PBEsol on HSE06 geometries run on c-BN, C atom occupying a N lattice site paired with a C atom occupying a N lattice site, defect charge -1, electron spin 1/2, point symmetry close to C_2v finished: net spin magnetization summed over all B sites = 0.28 electrons, net spin magnetization summed over all C sites = 0.44 electrons, net spin magnetization summed over all N sites = 0.28 electrons